Computed values

amorphous indium gallium zinc oxide with an atomic ratio of In:Ga:Zn = 3:2:1, Ga atom (bonded to 5 O; 2.99 Å from the defect) at interstitial H (charge -1; as H on metal; nearest metals In at 1.8 Å, In at 1.9 Å, Ga at 2.9 Å, Ga at 3.0 Å and Ga at 3.1 Å) by r2SCAN (remark: not checked against measurements; a learned potential made the glass; usually not the lowest form at this charge; includes a lasting rearrangement of the glass; without the cell's charged background, about 0.2 eV higher per unit of positive charge; with the core hole its sign may differ) => initial-state Ga 1s binding-energy shift (relative to its element's mean in the defect-free film) 0.30 eV, initial-state Ga 1s binding-energy shift (relative to the same atom without the defect) 0.25 eV
am-InGaZnO₄, Ga atom (bonded to 4 O; 3.35 Å from the defect) at interstitial H (charge +1; as a hydroxyl; nearest metals Ga at 2.5 Å, Ga at 2.5 Å, In at 2.8 Å, In at 2.8 Å and Ga at 3.2 Å) by r2SCAN (remark: not checked against measurements; a learned potential made the glass; includes a lasting rearrangement of the glass; without the cell's charged background, about 0.2 eV higher per unit of positive charge; with the core hole its sign may differ) => initial-state Ga 1s binding-energy shift (relative to its element's mean in the defect-free film) 0.29 eV, initial-state Ga 1s binding-energy shift (relative to the same atom without the defect) -0.18 eV
amorphous indium gallium zinc oxide with an atomic ratio of In:Ga:Zn = 2:3:1, Ga atom (bonded to 4 O; 2.53 Å from the defect) at interstitial H (charge -1; as H on metal; nearest metals Ga at 1.5 Å, Ga at 2.5 Å, Ga at 2.7 Å, In at 2.9 Å and In at 3.2 Å) by r2SCAN (remark: not checked against measurements; a learned potential made the glass; usually not the lowest form at this charge; without the cell's charged background, about 0.2 eV higher per unit of positive charge; with the core hole its sign may differ) => initial-state Ga 1s binding-energy shift (relative to its element's mean in the defect-free film) -0.03 eV, initial-state Ga 1s binding-energy shift (relative to the same atom without the defect) 0.01 eV
amorphous indium gallium zinc oxide with an atomic ratio of In:Ga:Zn = 1:4:1, Ga atom (bonded to 4 O; 3.98 Å from the defect) at an O vacancy (charge 0; the missing O was bonded to 2 Ga and 1 Zn; nearest metals Ga at 1.5 Å, Ga at 1.6 Å, Zn at 2.2 Å, Zn at 3.6 Å and Zn at 3.6 Å) by r2SCAN (remark: not checked against measurements; a learned potential made the glass; with the core hole its sign may differ) => initial-state Ga 1s binding-energy shift (relative to its element's mean in the defect-free film) -0.08 eV, initial-state Ga 1s binding-energy shift (relative to the same atom without the defect) 0.20 eV
amorphous In-Ga-Zn oxide (In:Ga:Zn = 5:1:6), Ga atom (bonded to 4 O; 1.68 Å from the defect) at an O vacancy (charge 0; the missing O was bonded to 2 In and 1 Ga; nearest metals In at 1.6 Å, Ga at 1.7 Å, In at 2.4 Å, Zn at 3.3 Å and In at 3.6 Å) by r2SCAN (remark: not checked against measurements; a learned potential made the glass; it may ionize in a larger cell; with the core hole its sign may differ) => initial-state Ga 1s binding-energy shift (relative to its element's mean in the defect-free film) 0.37 eV, initial-state Ga 1s binding-energy shift (relative to the same atom without the defect) 0.30 eV
amorphous indium-gallium oxide (1:2 In:Ga), Ga atom (bonded to 4 O; 3.70 Å from the defect) at an O vacancy with one H 4.3 Å away (charge +1; as H on metal; the missing O was bonded to 1 In and 2 Ga; the metals nearest to the vacant site are Ga at 1.9 Å, In at 2.0 Å, Ga at 2.3 Å, In at 2.9 Å and Ga at 3.5 Å) by r2SCAN (remark: not checked against measurements; a learned potential made the glass; without the cell's charged background, about 0.2 eV higher per unit of positive charge; with the core hole its sign may differ) => initial-state Ga 1s binding-energy shift (relative to its element's mean in the defect-free film) 0.50 eV, initial-state Ga 1s binding-energy shift (relative to the same atom without the defect) 0.32 eV
amorphous indium gallium zinc oxide with an atomic ratio of In:Ga:Zn = 1:3:2, Ga atom (bonded to 4 O; 1.86 Å from the defect) at an O vacancy (charge +2; the missing O was bonded to 3 Ga; nearest metals Ga at 1.9 Å, Ga at 2.1 Å, Ga at 2.4 Å, Ga at 3.3 Å and Ga at 3.3 Å) by r2SCAN (remark: not checked against measurements; a learned potential made the glass; includes a lasting rearrangement of the glass; without the cell's charged background, about 0.2 eV higher per unit of positive charge; with the core hole its sign may differ) => initial-state Ga 1s binding-energy shift (relative to its element's mean in the defect-free film) 0.61 eV, initial-state Ga 1s binding-energy shift (relative to the same atom without the defect) 0.34 eV
amorphous In-Ga-Zn oxide (In:Ga:Zn = 4:1:1), Ga atom (bonded to 5 O; 3.86 Å from the defect) at interstitial H (charge -1; as H on metal; nearest metals Zn at 1.6 Å, In at 2.4 Å, Ga at 2.9 Å, In at 3.0 Å and In at 3.0 Å) by r2SCAN (remark: not checked against measurements; a learned potential made the glass; usually not the lowest form at this charge; without the cell's charged background, about 0.2 eV higher per unit of positive charge; with the core hole its sign may differ) => initial-state Ga 1s binding-energy shift (relative to its element's mean in the defect-free film) 0.15 eV, initial-state Ga 1s binding-energy shift (relative to the same atom without the defect) -0.05 eV
amorphous In-Ga-Zn oxide (In:Ga:Zn = 4:2:3), Ga atom (bonded to 4 O; 3.43 Å from the defect) at an O vacancy (charge +2; the missing O was bonded to 1 In, 1 Ga and 1 Zn; nearest metals In at 2.3 Å, Zn at 2.7 Å, Zn at 2.7 Å, Ga at 3.2 Å and Ga at 3.4 Å) by r2SCAN (remark: not checked against measurements; a learned potential made the glass; includes a lasting rearrangement of the glass; without the cell's charged background, about 0.2 eV higher per unit of positive charge; with the core hole its sign may differ) => initial-state Ga 1s binding-energy shift (relative to its element's mean in the defect-free film) -0.15 eV, initial-state Ga 1s binding-energy shift (relative to the same atom without the defect) -0.24 eV
amorphous Ga-Zn oxide (Ga:Zn = 1:1), Ga atom (neighbours O at 1.82, 1.82, 1.84 and 1.89 Å; nearest metal Ga at 3.03 Å), defect-free, quenched sample 5 by r2SCAN (remark: not checked against measurements; a learned potential made the glass) => initial-state Ga 1s binding-energy shift (relative to its element's mean in the defect-free film) 0.05 eV
amorphous In-Ga-Zn oxide (In:Ga:Zn = 1:3:6), Ga atom (bonded to 4 O; 2.93 Å from the defect) at an O vacancy holding one H (charge +1; as H on metal; the missing O was bonded to 1 Ga and 3 Zn; nearest metals Zn at 1.8 Å, Zn at 1.8 Å, Zn at 2.7 Å, Zn at 2.9 Å and Ga at 2.9 Å) by r2SCAN (remark: not checked against measurements; a learned potential made the glass; includes a lasting rearrangement of the glass; without the cell's charged background, about 0.2 eV higher per unit of positive charge; with the core hole its sign may differ) => initial-state Ga 1s binding-energy shift (relative to its element's mean in the defect-free film) -0.25 eV, initial-state Ga 1s binding-energy shift (relative to the same atom without the defect) -0.05 eV
amorphous Ga-Zn oxide (Ga:Zn = 5:1), Ga atom (bonded to 4 O; 3.84 Å from the defect) at an O vacancy (charge +2; the missing O was bonded to 2 Ga and 1 Zn; nearest metals Ga at 2.0 Å, Ga at 2.1 Å, Zn at 2.5 Å, Ga at 3.6 Å and Zn at 3.7 Å) by r2SCAN (remark: not checked against measurements; a learned potential made the glass; without the cell's charged background, about 0.2 eV higher per unit of positive charge; with the core hole its sign may differ) => initial-state Ga 1s binding-energy shift (relative to its element's mean in the defect-free film) 0.37 eV, initial-state Ga 1s binding-energy shift (relative to the same atom without the defect) 0.21 eV
am-Ga₂O₃, Ga atom (bonded to 5 O; 3.67 Å from the defect) at an O vacancy (charge +2; the missing O was bonded to 3 Ga; nearest metals Ga at 1.4 Å, Ga at 2.0 Å, Ga at 2.3 Å, Ga at 2.7 Å and Ga at 3.3 Å) by r2SCAN (remark: not checked against measurements; a learned potential made the glass; without the cell's charged background, about 0.2 eV higher per unit of positive charge; with the core hole its sign may differ) => initial-state Ga 1s binding-energy shift (relative to its element's mean in the defect-free film) -0.19 eV, initial-state Ga 1s binding-energy shift (relative to the same atom without the defect) -0.07 eV
amorphous gallium-zinc oxide (2:1 Ga:Zn), Ga atom (bonded to 4 O; 3.17 Å from the defect) at an O vacancy (charge 0; the missing O was bonded to 2 Ga and 1 Zn; nearest metals Zn at 1.3 Å, Ga at 1.6 Å, Ga at 2.8 Å, Ga at 3.2 Å and Ga at 3.5 Å) by r2SCAN (remark: not checked against measurements; a learned potential made the glass; includes a lasting rearrangement of the glass; with the core hole its sign may differ) => initial-state Ga 1s binding-energy shift (relative to its element's mean in the defect-free film) 0.36 eV, initial-state Ga 1s binding-energy shift (relative to the same atom without the defect) -0.18 eV
amorphous In-Ga oxide (In:Ga = 1:5), Ga atom (bonded to 4 O; 3.99 Å from the defect) at an O vacancy holding one H (charge +1; as H on metal; the missing O was bonded to 1 In and 2 Ga; nearest metals Ga at 2.0 Å, In at 2.1 Å, Ga at 3.0 Å, Ga at 3.1 Å and Ga at 3.6 Å) by r2SCAN (remark: not checked against measurements; a learned potential made the glass; without the cell's charged background, about 0.2 eV higher per unit of positive charge; with the core hole its sign may differ) => initial-state Ga 1s binding-energy shift (relative to its element's mean in the defect-free film) 0.52 eV, initial-state Ga 1s binding-energy shift (relative to the same atom without the defect) 0.04 eV